Task: estimate the DFT (r2SCAN) result for C4 Ta1 Zr3 (Pm-3m).
Answer: magnetic moment per atom 0.0 μB per atom

Q: What does r2SCAN+rVV10 give for the (201) surface of SnSb2 (P4/mmm)?
A: The surface energy γ is 0.5 J/m².

Task: estimate the DFT (r2SCAN) result for the CrSi2-type WAl2 (0001) surface (P6222).
Answer: work function Φ 4.4 eV

Task: estimate the DFT (r2SCAN) result for the (001) surface of Ca6AgIn2 (P42/mnm).
Answer: work function Φ 3.0 eV

Task: estimate the DFT (r2SCAN) result for the (100) surface of AlGe2As (I-42d).
Answer: surface energy γ 0.7 J/m²

Q: What does r2SCAN+U give for Cu3 Li1 O6 Ti2 (C2/m)?
A: The high-frequency dielectric constant ε∞ is 6.27, the lowest optical phonon frequency at Γ is 19 cm^-1, the wavenumber of the highest vibrational mode at the Brillouin zone center with TO–LO splitting is 773 cm^-1, the lowest IR-active phonon frequency is 124 cm^-1 and the Δn(0) is 2.04.

Q: What does r2SCAN+rVV10 give for N5 Y4 Zr1 (I4/m)?
A: The volume per atom is 14 Å3/atom.

Q: What does r2SCAN+rVV10 give for the (110) surface of spinel CdIn2Se4 (Fd-3m)?
A: The surface energy γ is 0.6 J/m².

Q: What does DFT (r2SCAN) give for ScMg8N2 (P-3m1)?
A: The crystallographic density Dx is 2.19 g/cm^3, the formation energy ΔEcp relative to the most competing phases is 33 meV/atom, the cohesive energy Ec is 3.05 eV/atom and the DOS at the Fermi level is 0.23 per eV per atom.

Task: estimate the DFT (r2SCAN) result for F2 In1 O4 V1 Zn1 (Pna21).
Answer: incompressibility 83 GPa

Q: What does DFT (r2SCAN) give for Cd2 F7 Ga1 (Pnma)?
A: The ΔEf is -2.6 eV/atom.

Q: What does hybrid DFT (HSE06) give for Cd4 S1 Te3 (R3m) (carriers: both)?
A: The minimum same-k energy spacing between the topmost valence band and the next near the valence band maximum in HSE06 is 0.21 eV and the heavier-carrier mean m* from HSE06 is 0.33 m₀.